Computed values

1. a vacancy of W in free-standing monolayer WSe2 (2H) under 2% biaxial tension: rev-vdW-DF2 (remark: such values missed their lab check) (+/0) CTL above the VBM -0.10 eV, (+/0) CTL below the CBM 1.47 eV, (+1/0) transition level referenced to vacuum -5.51 eV, (0/−) CTL above the VBM 0.91 eV, (0/−) CTL below the CBM 0.46 eV, (0/-1) transition level referenced to vacuum -4.50 eV
2. In_3 cluster on low-cristobalite SiO₂(101) with 4.9 single silanol groups per square nanometre, lowest flat-lying form: r2SCAN+rVV10 (remark: may include a change of the surface itself) d_min(In-In) in the cluster 2.89 Å, minimum distance to surface H atoms 2.75 Å, Bader net charge on the supported cluster (positive = electron-deficient) 0.22 e, ms of the cluster (Hirshfeld, net) 0.9 μ_B, binding energy of the cluster to the surface, relative to the free cluster in the same frozen geometry (positive if bound) 0.71 eV
3. bare Cu(111) surface, reaction SiH3(NSi2H6) → SiH3* + NSi2H6*, 0.88 nm² cell: r2SCAN+rVV10 (remark: not checked against measurements) ΔE, separated reactants → adsorbed products -0.99 eV
4. amorphous In-Ga-Zn oxide (In:Ga:Zn = 10:1:1), In atom (bonded to 5 O at 2.06 to 2.21 Å) (the 2nd highest in coupling of 3 such), defect-free, quenched sample 1: r2SCAN meta-GGA (remark: such values missed their lab check, which had only other elements; a learned potential made the glass) C_Q(¹¹⁵In) -178 MHz, electric field gradient asymmetry parameter 0.77
5. monoclinic HfO₂ (space group P2₁/c), point defect Cd_{Hf}, net spin 1 μB at charge -1 and 0 μB at charge -2: HISS (remark: one charge is never the lowest (negative U); such values missed their lab check) Eem for electron capture at q = -1 (vertical, if radiative) 3.52 eV, E_abs for electron photoemission to the conduction band from q = -2 (vertical) 6.17 eV
6. amorphous In-Ga-Zn-O (In:Ga:Zn = 5:1:3), metal atom (of those within 4 Å) whose 1s level changes most at an O vacancy (charge +2): LAK ΔSCF on r2SCAN geometries (remark: not checked against measurements; a learned potential made the glass; some sites aren't minima in HSE06; some sites include a lasting rearrangement of the glass) dispersion (1 s.d.) of indium 3d core-level shifts among the 10 such sites occupied by indium 0.31 eV
7. hydrogenated amorphous silicon carbonitride (SiCN:H) with 39% H (modelled as Si36N22C28H54), reaction Si-CH3 + NH3 → Si-NH2 + CH4 of one molecule with one Si-CH3 bond, at one 1.87 Å bond picked as typical, with the attacked Si bonded to 2 N and 2 C, and the leaving C to 3 H and 1 Si at angles of 107°, 111° and 115° to the bond: r2SCAN on r2SCAN+rVV10 geometries (remark: not checked against measurements; the glass is a bond-switching model; other bonds change too) pre-reactive complex energy relative to the separated reactants (free molecule and empty glass) 1.13 eV
8. bixbyite In2O3 (space group Ia-3), Be on In's site, on the In site with 6 O neighbours at a mean 2.19 Å, net spin 1 μB at charge 0 and 0 μB at charge -1: HISS (remark: the same atoms are lower as another defect; such values missed their lab check) Eem for electron capture at q = 0 (vertical, if radiative) 0.58 eV, E_abs for electron photoemission to the conduction band from q = -1 (vertical) 3.11 eV
9. splitting of CHC* into CH* and C* on Al-terminated θ-CuAl₂(001): RPBE//rev-vdW-DF2 (remark: not checked against measurements; the surface itself rearranges) ΔE of reaction with adsorbates at infinite separation -0.66 eV
10. aqueous Si-Sn scission with HF as the etching species (Si(OH)₃-SnH₃ cluster for SiGeSn), 3 further explicit waters, etchant at 1 mol/L, associative path: LC-ωPBE-D3(BJ)/SMD//B3LYP-D4 (remark: this method missed its lab check; the change with temperature is unreliable) lg(k/s⁻¹) per bond from Eyring theory at 80 °C and c(etchant) = 1 mol/L 3.0
11. low-density amorphous structure of InGaZnO₄ at 4.75 grams per cubic centimetre, Zn atom (neighbours O at 1.83, 1.88 and 1.88 Å; nearest metal Zn at 2.95 Å; 2.43 Å from the defect) at an O vacancy (charge +2; the missing O was bonded to 2 In and 1 Zn; nearest metals Zn at 2.4 Å, Zn at 2.8 Å, In at 2.9 Å, Ga at 3.9 Å and Zn at 4.0 Å): HSE06 on r2SCAN geometries (remark: such values missed their lab check; a learned potential made the glass; includes a lasting rearrangement of the glass) zinc-67 quadrupolar coupling C_Q 55.3 MHz, electric field gradient asymmetry parameter 0.36
12. polar Pca2₁ phase of ZrO₂ with 6.25 cat.% Al and 6.25 cat.% Ta, (001) film at 0% biaxial strain, one quasi-random Zr28Al2Ta2O64 cell, single domain, axis 1 the long one and 3 along the polarization as counted from fluorite: DFT-LDA (remark: not checked against measurements) e33 -1.84 C/m2, e31 -1.70 C/m2, e32 -1.90 C/m2, e15 -0.24 C/m2, e24 0.87 C/m2
13. 1T-HfS₂, point defect Bᵢ: DD-RSH-CAM (remark: the guest may have taken a host atom's site) distance between B and its nearest neighbor S in the +3 charge state 1.84 Å
14. TaCl₅ adsorbate on a bare β-Ga₂O₃(010) slab, coverage 0.73 per nm², reacted: split into TaCl4 (on Ga and O) and Cl (on Ga), 1 Ta-Cl bond opened: rev-vdW-DF2//r2SCAN+rVV10 (remark: not checked against measurements; the surface is metastable, as it has a lower form; other products may be lower) reactive adsorption energy from the gas (negative if exothermic) -4.43 eV
15. amorphous TiO2 with 4.1 OH per nm², reaction Ru(tmm)(CO)3 → Ru(tmm)(CO)2* + CO (Ru(tmm)(CO)3 = tricarbonyl(trimethylenemethane)ruthenium) at a full inhibitor layer of trimethoxy(propyl)silane (bound by Si(nPr)(OMe)3 + H* → SiC5H13O2* + CH4O; 2.0 per nm²), less one molecule per cell,, 1.46 nm² cell: optB88-vdW//r2SCAN+rVV10 (remark: not checked against measurements; one patch of a glass that a learned potential made) ΔE, separated reactants → adsorbed products 0.61 eV, ΔEr for non-interacting reactants going to non-interacting products 0.93 eV
16. orthorhombic Ni₂Si (space group Pnma), exchange of a host Ni atom with a neighboring Ni vacancy, 2.54 Å jump with fractional vector -0.29, -0.5, 0.15, from the 4c Ni site whose nearest neighbor is Si at 2.32 Å to the 4c Ni site whose nearest neighbor is Si at 2.29 Å: r2SCAN + a wind-force scattering model (remark: this method missed its lab check; its sign is often wrong in transition metals) electron-wind coefficient K = Z*_wind ρ for current along the jump (negative for a push along the electron flow) -138 μΩ cm, electron-wind coefficient K = Z*_wind ρ for current along a (negative for a push along the electron flow) -106 μΩ cm, wind-force coefficient for electromigration, K = ρZ*_wind, with j ∥ b (negative = force in the direction of electron flow) -169 μΩ cm, wind-force parameter K = Z*w ρ for c-axis current (negative when the electron wind pushes the atom along the electron flow) -99 μΩ cm
17. hexagonal AlN (space group P6₃mc), perfect a-type screw dislocation in the basal plane, Burgers vector 1/3⟨11-20⟩, line along ⟨11-20⟩, core structure: glide set, reconstructed with a double period, dipole array with cores 15 Å apart: HSE06 on r2SCAN geometries (remark: the same calculation in r2SCAN missed its lab check) ΔE_core per unit dislocation length, referenced to the core configuration most stable in r2SCAN 0.442 eV/Å
18. NH₃-covered Ir(211), 1.09 nm² cell: harmonic free energies on rev-vdW-DF2 (remark: rough, and ignores reactions) steady coverage at thermodynamic equilibrium under 10 Pa NH₃ at 200 °C 0.9 per nm², steady coverage at thermodynamic equilibrium under 10 Pa NH₃ at 300 °C 0.9 per nm², steady coverage at thermodynamic equilibrium under 10 Pa NH₃ at 400 °C 0.0 per nm²
19. bare monoclinic ZrO2(-111), etch step CH2F2(g) → CH2F (on 1 O) + F (on 1 Zr) (CH2F2 breaking its C-F bond), 1.33 nm² cell: r2SCAN+rVV10 pre-reaction highest occupied energy level of the slab with respect to vacuum -6.88 eV, lowest unoccupied level of the slab relative to the vacuum level before reaction -2.72 eV, μ⊥(TS) − μ⊥(initial surface) per cell, positive toward the vacuum 0.10 e Å
20. sinoite (Si₂N₂O), Hᵢ-V_{O}, charge -2, C1 symmetry, atom: the defect's H, with 1 Si as neighbours: r2SCAN meta-GGA ωE (stiffest axis, all other atoms clamped) 1801 1/cm, Einstein wavenumber along the intermediate principal axis (all other atoms fixed) 990 1/cm, Einstein wavenumber along the softest principal axis (all other atoms fixed) 781 1/cm
21. amorphous In-Ga-Zn-O (In:Ga:Zn = 1:3:6), Zn atom (bonded to 4 O; 3.87 Å from the defect) at an O vacancy (charge 0; the missing O was bonded to 1 In, 2 Ga and 1 Zn; nearest metals Ga at 1.7 Å, Ga at 1.7 Å, Zn at 1.8 Å, In at 2.7 Å and Ga at 3.2 Å): r2SCAN meta-GGA (remark: not checked against measurements; a learned potential made the glass; with the core hole its sign may differ) Zn 1s binding energy shift in the initial-state approximation, relative to the Zn mean in the pristine film 0.38 eV, initial-state Zn 1s core-level binding energy shift relative to the same atom in the defect-free structure 0.00 eV
22. free-standing (10-10) film of 2 cation layers cut from hexagonal (P-3m1) La2O3, indexed on a 3.9 × 3.9 × 6.1 Å cell, bare: HSE06 on r2SCAN+rVV10 geometries (remark: not checked against measurements; it may have no barrier to the lower form; only metastable) surface energy (mean of both faces) 1.24 J m⁻², energy relative to the bulk hexagonal (P-3m1) phase 920.5 meV per cation, abs. face-to-face vacuum-level offset 0.00 eV
23. Sr-substituted polar orthorhombic HfO₂ with Sr on 3.12% of cation sites and 1.56% of the O sites vacant to compensate it, (001) film at +3% biaxial strain, one quasi-random Hf31SrO63 cell, uniform polarization reversal with oxygen crossing the cation planes, through Pbcm: r2SCAN+rVV10 (remark: this method missed its lab check; real films switch at far lower fields) homogeneous-switching coercive field from the path's steepest slope, forward 16.9 MV/cm, intrinsic Ec from the steepest slope of the path (backward) 16.8 MV/cm
24. gas-phase dissociative ionization e⁻ + MoOCl(NEt2) → MoCl(NEt2) + O⁺ + 2 e⁻: ωB97M-V//ωB97X-D3(BJ) (remark: not checked against measurements; a ground state's spin is unsure) 0 K thermochemical threshold energy 20.23 eV